Simulation summary

rutile GeO2 (P42/mnm), As on Ge's site next to Ga on Ge's site, charge 0, atom: As with 6 O at 1.80 to 1.87 Å, part of the defect by HSE06 ΔSCF on r2SCAN geometries (remark: such values missed their lab check) -> As 3d core-level binding energy shift relative to substitutional As on the Ge site in charge state +1 -0.46 eV
4H-SiC (P6₃mc, #186), As–Sc complex (As_Si–Sc_Si), 4H polytype, charge 0, on the Si site with 4 C at 1.89 to 1.90 Å and the Si site with 4 C at 1.88 to 1.89 Å, atom: As with 4 C at 1.88 to 1.94 Å, part of the defect by PBEsol ΔSCF on r2SCAN geometries (remark: such values missed their lab check) -> As 3d core-level binding energy shift relative to substitutional As on the Si site in charge state +1 -0.45 eV
CuAu-type InGaAs₂, Te–vacancy complex (Te_As–V_As), In and Ga in alternate (001) planes (the real alloy is mostly random), charge +2, atom: As with 2 Ga at 2.41 to 2.49 Å and 2 In at 2.64 to 2.67 Å, 4.0 Å from the defect by HSE06 ΔSCF on r2SCAN geometries (remark: such values missed their lab check; one k-point can split like atoms by about 0.3 eV) -> As 3d core-level shift relative to the perfect crystal 0.56 eV
cubic BAs (F-43m), Bi on B's site, charge +2, atom: As with 3 B at 2.05 Å and 1 Bi at 2.51 Å, 2.5 Å from the defect by PBEsol ΔSCF on r2SCAN geometries (remark: such values missed their lab check; one k-point can split like atoms by about 0.3 eV; less sure, as charge may have moved towards the hole) -> As 3d core-level shift relative to the perfect crystal 1.12 eV